r2SCAN meta-GGA run on Sc4Al3N7 (R-3m), -3% biaxial strain in the (0001) plane finished: average electron effective mass = 0.37 mₑ
GGA-PBE run on Cd1 Ga1 In1 O4 (Imma, orthorhombic), ε_biax = -1.5% in the (100) plane finished: volume per atom = 13.0 Å^3/atom
DFT-LDA run on luzonite-type InGa₃As₄, +2.4% biaxial strain in (001), no Poisson relaxation finished: computed E_g = 0.00 eV [measured: In0.25Ga0.75As (alloy, F-43m): band gap 1.18 eV (film, strained on GaAs, optical measurement)]
GGA-PBEsol run on Pb2 Se1 Te1 (R3̄m, rhombohedral), at the lattice parameters of Sn₂SeTe finished: bulk elastic modulus = 68 GPa
GGA-PBE run on Ge5 Nb1 Si1 W2 (Cm, monoclinic) (remark: doubtful: it includes the strain energy of another functional's geometry) finished: ΔH_f = -0.08 eV/atom
SevenNet-l3i5 (machine-learned potential) run on C1 Ge1 Si6 (Pm, monoclinic), ε_biax = -1.5% in the (001) plane finished: strain energy = 3.243 meV atom⁻¹, direction-averaged in-plane stress σ_ip (positive for tension) = -1.910 GPa
GGA-PBE run on huntite-type GdGa₃B₄O₁₂ finished: total magnetic moment per atom = 0.35 μB/atom
vdW-DF-cx run on Al1 Na1 Si1 (P4/nmm, tetragonal) (remark: without LO-TO splitting) finished: top zone-centre optical mode = 398 cm-1
GGA-PBEsol run on Al4 Ga1 In1 N6 (P3m1, trigonal), at p = 7.5 GPa finished: average electron effective mass = 0.33 mₑ
SevenNet-0 (machine-learned potential) run on C2 Si1 Ta1 (P6₃mc, hexagonal), ε_biax = +3.6% in the (0001) plane (remark: doubtful: it relaxed to a cell whose proportions differ from the given one's by over 8%) finished: strain energy = 19.19 meV atom⁻¹, direction-averaged in-plane stress σ_ip (positive for tension) = 7.344 GPa
GGA-PBEsol run on Nb1 O4 W1 (Cmmm, orthorhombic), uniaxially strained by -0.5% along [010] finished: unit cell dimension a = 6.966 Å, b = 6.994 Å, c lattice constant = 2.768 Å, crystallographic density D_x = 8.390 g/cc, mean nearest-neighbor separation = 1.984 Å, shortest O nearest-neighbour distance = 1.953 Å
HSE06@PBE run on Cd4 S1 Se3 (P4̄3m, cubic), ε_biax = +1% in the (001) plane finished: computed E_g (direct) = 1.329 eV